DFT results

Calculations on one Ru atom on free-standing graphene with a hexavacancy (one ring removed) (in its adsorbed configuration) with r2SCAN+rVV10 (remark: the spin state depends on the k-mesh) yield a Hirshfeld moment of Ru of 2.15 μB and a net spin moment of 1.86 μB. Calculations on Al dissolved interstitially in a-SiCN:H with 39% H (energetically preferred site of each cell, arithmetic mean over cells) with r²SCAN (remark: not checked against measurements; the glass is a bond-switching model; inside a band) yield a transition level above valence band (+3/+1) of -0.29 eV.